Crystal; Symmetry; Method; Result
Ca2Zn3Ga2; C2/m; r2SCAN; "optical reflectivity R at 450 nm 60 %; optical reflectivity R at 550 nm 64 %; optical reflectivity R at 633 nm 65 %; optical reflectivity R at 650 nm 65 %"
CuGaSe2; P3m1; r2SCAN; barycentre of the filled part of the Se 4p band referenced to the Fermi energy -4.51 eV
Ba3Pd2Au4; C2/m; r2SCAN; stiffness matrix element C46 3.2 GPa
SrLaFeVO6; P1; r2SCAN+U; "electron DOS effective mass 4.6 m_0; effective DOS N_c (T = 300 K) 2.5e+20 cm⁻³; energy distance to the next-lowest conduction band with the same spin orientation 0.01 eV; effective mass of holes 13 m_0; hole DOS mass m_dh 11 m_0; N_V (300 K) 8.9e+20 cm⁻³"
In6Ga2Bi; C2/m; r2SCAN; "magnitude of C_Q(Bi) 307 MHz; Bi NQR frequency ν_NQR (highest line) 47.8 MHz"
C11H15N3O7; P-1; r2SCAN+rVV10; electron m* (∥ a) 3.6 m_0
C10H12N4OS; P-1; r2SCAN+rVV10; "B/G 2.02; v_l 4.02 km s⁻¹; transverse elastic wave velocity v_t 2.19 km s⁻¹; Debye sound velocity v_D 2.45 km s⁻¹; Debye temp. 347 K; minimum lattice thermal conductivity 1.1 W/(m·K)"
KPbVO5; C2/c; r2SCAN; "K-site V_zz 2.84 ×10²¹ V/m²; quadrupole asymmetry parameter for potassium 0.70; magnitude of C_Q(K) 4.14 MHz; K NQR frequency ν_NQR (highest line) 2.24 MHz; Pb-site V_zz -40.9 ×10²¹ V/m²; quadrupole asymmetry parameter for lead 0.33"